DFT results

Task: estimate the HSE06 result for TiFeIrAl [F-43m].
Answer: computed least direct gap 1.76 eV